Simulation summary

CsTi4Ru4Os6Al4As2 [I4/mmm]; DFT-r2SCAN; shear modulus 61 GPa; Young's modulus 153 GPa
NiGe2 [Cmce]; DFT-r2SCAN; calculated density 7.62 g/cm3; E$_{hull}$ (compound itself excluded from the hull) 89 meV/atom; crystal binding energy relative to isolated atoms 4.22 eV/atom; density of states at the Fermi level 0.37 per eV per atom